{"formula": "an adlayer of acac on Ni/Si-terminated NiSi(010) (axes b < a < c)", "case": "1.73 nm² cell, acac: acetylacetonate", "xc": "r²SCAN+rVV10//rev-vdW-DF2", "remark": "not checked against measurements; a forced packing, past saturation", "mean formation energy per adsorbate at 4.0 per nm², referenced to CH4(g), H2O(g) and H2(g) [eV]": 4.43, "mean formation energy per adsorbate at 4.6 per nm², referenced to CH4(g), H2O(g) and H2(g) [eV]": 4.88}
{"formula": "the reaction Mo(Cp)* → Mo(cyclo[CCHCHCHCH])* + H* on Mo(321)", "xc": "rev-vdW-DF2", "remark": "this method puts whole depositions too far uphill", "ΔE of reaction with adsorbates at infinite separation [eV]": -0.52}